Calculated properties

Sr2CuO3 in Immm, H substituting for O (next to 1 Cu), 1 in 15
functional: DFT-r2SCAN
energy of substitution: 3.65 eV